Simulation summary

* silicon carbide (SiC), nitrogen interstitial migration, 4H, q = -1: HSE06 (remark: this method missed its lab check) migration barrier in the (0 0 1) plane 2.68 eV
* germanium dioxide (GeO2), tungsten interstitial migration, rutile, q = +3, unpaired electrons: 1: HSE06 (remark: this method missed its lab check) migration energy barrier in the [0 0 1] direction 2.39 eV
* aluminum arsenide (AlAs), hydrogen interstitial migration, q = -1: RPA+ on r²SCAN's orbitals energy barrier for migration in three dimensions 1.31 eV
* GaAl3P4 in P-43m, no. 215, aluminum interstitial migration, ion charge: 3, path: the easiest: HSE06 on a learned potential's paths diffusion energy barrier 1.38 eV
* Si in Fd-3m, Al migration by the vacancy mechanism, diamond-cubic, on Si's site, paired with a vacancy of Si, charge -1: HSE06 (remark: In r2SCAN, at the lowest form, the triplet lies only +0.06 eV from the closed shell before it relaxes, and it has a path only in the smaller cell) 3D migration energy barrier E_m 1.68 eV
* LaAlO3 in R-3c, Ti migration by the interstitial mechanism, rhombohedral, charge +4: r2SCAN (remark: In r2SCAN a form with the displaced host atom further from the guest, or the host further rearranged, lies up to 0.3 eV below the lowest compact form) 3D migration energy barrier E_m 2.42 eV
* Cu2HgSiS4 in Pmn21, Cu migration by the interstitial mechanism, charge: 1, path: the easiest: r²SCAN on a learned potential's paths diffusion energy barrier 0.31 eV
* Cd3BeS4 in I-42m, no. 121, sulfur interstitial migration, path: the easiest: r²SCAN on a learned potential's paths diffusion energy barrier 0.46 eV
* HfO2, Ca migration by the interstitial mechanism, polar orthorhombic, charge +2: r2SCAN (remark: r2SCAN's barrier changed by +0.47 eV from the smaller supercell to the larger, so it may not be converged in the cell's size; this method missed its lab check) migration energy barrier in the [0 0 1] direction 2.17 eV
* tin dioxide (SnO2), nitrogen interstitial migration, rutile, q = +1, unpaired electrons: 2: HSE06 (remark: If the spin changes on the way, to 0 unpaired electrons, the barrier in r2SCAN could be as low as 1.06 eV; If the spin changes on the way, to 0 unpaired electrons, the barrier in HSE06 could be as low as 1.03 eV; this method missed its lab check) migration energy barrier in the [1 -1 0] direction 1.74 eV
* indium oxide (In2O3) in Ia-3, no. 206, tantalum interstitial migration, bixbyite, q = +5: HSE06 (remark: In r2SCAN a form with the displaced host atom further from the guest, or the host further rearranged, lies up to 1.2 eV below the lowest compact form) 3D migration energy barrier E_m 1.57 eV
* yttrium oxide (Y2O3), oxygen-vacancy-assisted migration of oxygen-site nitrogen, bixbyite, q = +1: r2SCAN (remark: this method missed its lab check) energy barrier for migration in three dimensions 1.46 eV
* zirconia (ZrO2), vanadium interstitial migration, monoclinic, q = +2, unpaired electrons: 3: HSE06 (remark: this method missed its lab check) migration energy barrier in the [1 0 1] direction 2.25 eV
* titanium dioxide (TiO2) in I41/amd, no. 141, bromine interstitial migration, anatase, q = +1: HSE06 3D migration energy barrier E_m 0.94 eV
* MgZnSe2 in P-4m2, no. 115, magnesium diffusion via vacancies, ion charge: 2, path: the easiest: HSE06 on a learned potential's paths diffusion energy barrier 0.72 eV
* Al2O3 in C2/m, Cl migration by the interstitial mechanism, θ-phase, charge +1: HSE06 energy barrier for migration along [0 1 0] 0.21 eV
* copper diselenide (CuSe2) in Pa-3, no. 205, copper diffusion via vacancies, path: the easiest: r²SCAN on a learned potential's paths diffusion energy barrier 1.12 eV
* GaSb, C migration by the interstitial mechanism, zinc-blende, charge 0: RPA+ on HSE06's orbitals energy barrier for migration in three dimensions 0.41 eV
* yttrium oxyfluoride (YOF) in R-3m, no. 166, yttrium-vacancy-assisted migration of yttrium-site gallium, rhombohedral, q = -3: r2SCAN migration barrier in the (0 0 1) plane 3.21 eV, maximum saddle-point energy of jumps in which the solute moves 2.54 eV, three-dimensional diffusion barrier (upper limit) 3.74 eV
* germanium (Ge), bromine interstitial migration, q = +1: r2SCAN 3D migration energy barrier E_m 1.66 eV
* Y3GaO6 in Cmc21, no. 36, oxygen diffusion via vacancies, ion charge: -2, path: the easiest: r²SCAN on a learned potential's paths diffusion energy barrier 0.83 eV
* tungsten diselenide (WSe2) in P63/mmc, no. 194, aluminum interstitial migration, bulk 2H, q = +1: HSE06 migration barrier in the (0 0 1) plane 1.30 eV
* tungsten (W), tungsten-vacancy-assisted migration of tungsten-site molybdenum: r2SCAN 3D migration energy barrier E_m 1.92 eV, maximum saddle-point energy of jumps in which the solute moves 1.69 eV, activation energy of diffusion 5.57 eV, energy required to form a vacancy 3.67 eV, vacancy–solute binding energy (positive values indicate attraction) 0.02 eV; vs experimental value: W (Im-3m): activation energy of diffusion = 460 kJ/mol, or 4.77 eV (for Mo)
* spinel ZnGa2O4 in Fd-3m, Zn migration by the interstitial mechanism, charge: 2, path: the easiest: HSE06 on a learned potential's paths diffusion energy barrier 0.30 eV
* zinc sulfide (ZnS), fluorine interstitial migration, zinc-blende, q = -1: r2SCAN (remark: this method missed its lab check) energy barrier for migration in three dimensions 1.36 eV
* boron nitride (BN) in P63/mmc, no. 194, arsenic interstitial migration, hexagonal, q = -1: HSE06 migration barrier in the (0 0 1) plane 0.24 eV
* zinc telluride (ZnTe), tellurium-vacancy-assisted migration of tellurium-site selenium, q = 0: r2SCAN 3D migration energy barrier E_m 2.02 eV, maximum saddle-point energy of jumps in which the solute moves 1.77 eV
* carbon (C), ruthenium interstitial migration, diamond-cubic, q = 0, unpaired electrons: 2: r2SCAN (remark: If the spin changes on the way, to 0 unpaired electrons, the barrier in r2SCAN could be as low as 4.01 eV; If the spin changes on the way, to 0 unpaired electrons, the barrier in HSE06 could be as low as 3.85 eV) energy barrier for migration in three dimensions 4.20 eV
* Cu2O in Pn-3m, C migration by the interstitial mechanism, cuprite, charge 0: r2SCAN (remark: In r2SCAN the search met a form with two or more host atoms on other elements' sites, 1.3 eV under the path's top) 3D migration energy barrier E_m 1.34 eV
* gallium oxide (Ga2O3), carbon interstitial migration, β-phase, q = +4: HSE06 (remark: this method missed its lab check) migration energy barrier in the [0 1 0] direction 1.45 eV
* HZO (HfZrO4), copper interstitial migration, ordered ferroelectric, q = +1: CCSD(T) embedded in RPA+ (remark: this method missed its lab check) migration energy barrier in the [1 0 0] direction 1.12 eV
* silica (SiO2) in P3221, no. 154, nitrogen interstitial migration, α-quartz, q = -3: r2SCAN (remark: r2SCAN's barrier changed by +0.39 eV from the smaller supercell to the larger, so it may not be converged in the cell's size; In r2SCAN another form that isn't compact lies up to 0.2 eV below the one that the barrier counts from; The lowest form's or the saddle's largest moves, in the smaller cell and then in HSE06, add up to over 0.8 Å, so HSE06's value is less sure) 3D migration energy barrier E_m 1.86 eV